Task: estimate the DFT (PBEsol) result for hexagonal Hf$_{6}$RuGa$_{2}$ (P-62m) (at 8 GPa).
Answer: density of electronic states g(E) within roughly 0.2 eV on either side of the Fermi level 0.890 states/eV per atom

Task: estimate the DFT (PBEsol) result for monoclinic TaAlSi (P2$_{1}$/m) (+1.5% biaxial strain in the (010) plane, other dimensions held).
Answer: density of electronic states g(E) within roughly 0.4 eV on either side of the Fermi level 0.389 states/eV per atom, strain energy per atom 6.630 meV/atom and average in-plane stress (tensile positive) 4.672 GPa

Q: What does mBEEF give for tetragonal Ti$_{8}$AgAuIn$_{6}$ (I4/mmm)?
A: The density of electronic states g(E) within roughly 0.4 eV on either side of the Fermi level is 0.881 states/eV per atom.

Task: estimate the AM05 result for tetragonal LiAg$_{2}$SbSe$_{4}$ (P-42m).
Answer: min. optical phonon freq. at Γ (imag. as negative) 18.22 cm-1

Task: estimate the SevenNet-l3i5 (machine-learned potential) result for tetragonal IrPtNi$_{3}$Al$_{5}$ (P4mm).
Answer: compression modulus 169 GPa

Q: What does hybrid DFT (HSE06) give for orthorhombic gallium orthovanadate (Cmcm) (+1.5% uniaxial strain along [100])?
A: The V/N is 12 Å^3/atom.

Task: estimate the PET-MAD-S 1.6+D3(BJ) (machine-learned potential) result for triclinic C$_{6}$H$_{4}$F$_{4}$Br$_{2}$P$_{2}$ (P-1) (remark: without LO-TO splitting).
Answer: highest-frequency Γ mode without LO–TO splitting 3151 cm-1

Q: What does DFT (r2SCAN) give for rhombohedral ordered Ge$_{1.5}$Si$_{1.5}$N$_{4}$ (R3)?
A: The theoretical density is 4.724 g/cc, the avg. NN distance r$_{NN}$ is 1.761 Å, the cell parameter a is 9.366 Å, the c-axis length is 5.749 Å and the average nearest-neighbor distance at the 4-coordinate Ge site is 1.833 Å.

Task: estimate the DFT (LDA) result for hexagonal CuIn$_{3}$ (P6$_{3}$/mmc) (remark: doubtful: it includes the strain energy of another functional's geometry).
Answer: E − E(P3m1) 64.71 meV/atom

Q: What does MACE-MPA-0 (machine-learned potential) give for tetragonal YScSe (P4/nmm) (-0.8% biaxial strain in the (001) plane)?
A: The strain energy per atom is 1.407 meV/atom and the average in-plane stress (tensile positive) is -1.288 GPa.

Task: estimate the hybrid DFT (HSE06) result for hexagonal Ru$_{3}$GaGe$_{2}$ (P6/mmm) (P6/mmm order with 30% unlike pairs) (remark: doubtful: it includes the strain energy of another functional's geometry).
Answer: configurational energy relative to the ordered P6/mmm structure containing 60% unlike pairs 101.8 meV/atom

Task: estimate the DFT (r2SCAN) result for tetragonal Mg$_{4}$In$_{3}$Sn (P4/mmm).
Answer: theoretical density 5.106 g/cc, avg. NN distance r$_{NN}$ 3.148 Å, cell parameter a 3.246 Å, c-axis length 17.30 Å and average nearest-neighbor distance at the 12-coordinate Sn site 3.194 Å

Q: What does DFT (r2SCAN) give for Ag2GeS3 (Cc) (-3% biaxial strain in the (001) plane)?
A: The hole eff. mass (directional harmonic avg.) is 0.415 m_0, the strain energy per atom is 10.62 meV/atom and the average in-plane stress (tensile positive) is -2.422 GPa.

Task: estimate the BEEF-vdW result for tetragonal HfMn$_{2}$Ga$_{5}$ (I4/mmm) (spins alternating (101) planes).
Answer: density of electronic states g(E) within roughly 0.4 eV on either side of the Fermi level 0.732 states/eV per atom and highest spin magnetic moment among all atomic sites 2.924 μB

Task: estimate the DFT (PBEsol) result for tetragonal La$_{2}$Sc$_{3}$Ga$_{2}$N$_{7}$ (I4mm).
Answer: computed band-gap energy 0.0 eV

Q: What does DFT (r2SCAN) give for rhombohedral ZnPb$_{4}$S$_{4}$Se (R3m)?
A: The CBM effective mass is 0.28 m_0.